When monoclinic Rh₃Si₅ (P2/m, No. 10) (no spin) is calculated with r2SCAN, the energy of formation is -0.5 eV/atom. We ran r2SCAN+U on orthorhombic vanadium(II) phosphate (Cmce, No. 64) and found that its energy of formation is -2.4 eV/atom. We ran r2SCAN+U+rVV10 on CdMn2WO6 (R3) and found that its energy of formation is -2.0 eV/atom. We ran r2SCAN+rVV10 on monoclinic Ga₃Bi₅ (P2₁/m, No. 11) and found that its energy of formation is 0.0 eV/atom. We ran r2SCAN on tetragonal CrAgIn₈ (P4/nmm, No. 129) and found that its energy of formation is 0.0 eV/atom. When cubic VCo (Pm3̄m, No. 221) is calculated with r2SCAN, the energy of formation is -0.2 eV/atom. When orthorhombic CoPd₅Si₂ (Pmc2₁, No. 26) is calculated with r2SCAN, the energy of formation is -0.5 eV/atom. We ran r2SCAN on tetragonal Fe₃₂AsS₃₁ (P4mm, No. 99) and found that its energy of formation is -0.5 eV/atom. We ran r2SCAN on orthorhombic barium titanium selenide (Cmc2₁, No. 36) and found that its energy of formation is -1.8 eV/atom. We ran r2SCAN on hexagonal YMgCu₄ (P6₃mc, No. 186) and found that its energy of formation is -0.2 eV/atom. We ran r2SCAN on orthorhombic Sr₂MnO₃ (Pmn2₁, No. 31) and found that its energy of formation is -2.6 eV/atom. When TbFeSi (Pnma) is calculated with r2SCAN, the energy of formation is -0.5 eV/atom. When rhombohedral Zr₅Co₅Bi₃ (R3m, No. 160) is calculated with r2SCAN, the energy of formation is -0.2 eV/atom. We ran r2SCAN+U on rhombohedral MgVO₂ (R3̄m, No. 166) and found that its energy of formation is -2.6 eV/atom. When trigonal In₉B (P3̄m1, No. 164) is calculated with r2SCAN, the energy of formation is 0.0 eV/atom. When orthorhombic Cs₆MgGe₆Si₂ (Fmm2, No. 42) is calculated with HSE06, the energy of formation is -0.2 eV/atom.